orthorhombic Na5LiC6 (space group Imm2, no. 44) | optB88-vdW (remark: doubtful: it includes the strain energy of another functional's geometry) | mixing enthalpy with respect to Immm LiC and Immm NaC: 24.27 meV atom⁻¹